Computed values

amorphous InGaZnO₄, O atom (bonded to 1 In, 1 Ga and 2 Zn; 3.15 Å from the defect) at interstitial H (charge -1; as H on metal; nearest metals Ga at 1.6 Å, Zn at 1.7 Å, In at 2.9 Å, Zn at 3.0 Å and Zn at 3.5 Å) by LAK on r²SCAN geometries (remark: such values missed their lab check; a learned potential made the glass; usually not the lowest form at this charge; includes a lasting rearrangement of the glass) → quadrupole coupling C_Q of ¹⁷O -2.31 MHz
amorphous Ga2O3, O atom (bonded to 3 Ga at 1.85 to 2.03 Å), defect-free, quenched sample 3 by r2SCAN (remark: such values missed their lab check; a learned potential made the glass) → quadrupole coupling C_Q of ¹⁷O 5.24 MHz, field-gradient asymmetry η 0.63
amorphous multicomponent oxide with In, Ga and Zn cations in a mole ratio of 2:2:1, O atom (bonded to 1 In and 2 Ga; 3.80 Å from the defect) at interstitial H (charge +1; as a hydroxyl; nearest metals Zn at 2.4 Å, Zn at 2.6 Å, In at 2.7 Å, In at 2.7 Å and In at 2.8 Å) by r2SCAN (remark: such values missed their lab check; a learned potential made the glass) → quadrupole coupling C_Q of ¹⁷O 5.17 MHz, field-gradient asymmetry η 0.17
amorphous In-Ga oxide (In:Ga = 3:1), O atom (bonded to 2 In and 1 Ga; 3.20 Å from the defect) at an O vacancy (charge +2; the missing O was bonded to 3 In; nearest metals In at 2.3 Å, In at 2.4 Å, In at 2.5 Å, In at 2.8 Å and Ga at 3.7 Å) by HSE06 on r²SCAN geometries (remark: such values missed their lab check; a learned potential made the glass) → quadrupole coupling C_Q of ¹⁷O 5.34 MHz
amorphous multicomponent oxide with In, Ga and Zn cations in a mole ratio of 1:4:1, O atom (bonded to 1 In and 2 Ga; 2.55 Å from the defect) at an O vacancy holding one H (charge -1; as H on metal; the missing O was bonded to 3 Ga; nearest metals Ga at 1.8 Å, Ga at 2.2 Å, Ga at 2.4 Å, Ga at 2.8 Å and Zn at 3.2 Å) by r2SCAN (remark: such values missed their lab check; a learned potential made the glass; it may ionize in a larger cell; metals trap two of the electrons, and in HSE06 such forms are almost never as stable as charge +1) → quadrupole coupling C_Q of ¹⁷O 6.48 MHz, field-gradient asymmetry η 0.36
amorphous multicomponent oxide with In, Ga and Zn cations in a mole ratio of 4:1:1, O atom (bonded to 2 In, 1 Ga and 1 Zn at 1.87 to 2.24 Å), defect-free, quenched sample 4 by r2SCAN (remark: such values missed their lab check; a learned potential made the glass) → quadrupole coupling C_Q of ¹⁷O 1.95 MHz, field-gradient asymmetry η 0.32
amorphous multicomponent oxide with In, Ga and Zn cations in a mole ratio of 5:1:6, O atom (neighbours Zn at 1.88 Å (which has 4 O), In at 2.02 Å (5 O), In at 2.12 Å (6 O); 3.77 Å from the defect) at an O vacancy holding one H (charge +1; as H on metal; the missing O was bonded to 1 In, 1 Ga and 2 Zn; nearest metals Zn at 1.9 Å, In at 2.0 Å, Ga at 2.9 Å, Zn at 3.5 Å and Zn at 3.6 Å) by r2SCAN (remark: such values missed their lab check; a learned potential made the glass; includes a lasting rearrangement of the glass; the sign means little, as η is near 1) → quadrupole coupling C_Q of ¹⁷O 4.19 MHz, field-gradient asymmetry η 0.91
amorphous multicomponent oxide with In, Ga and Zn cations in a mole ratio of 2:1:1, O atom (bonded to 2 In and 1 Ga at 1.82 to 2.13 Å), defect-free, quenched sample 5 by r2SCAN (remark: such values missed their lab check; a learned potential made the glass) → quadrupole coupling C_Q of ¹⁷O 4.99 MHz, field-gradient asymmetry η 0.80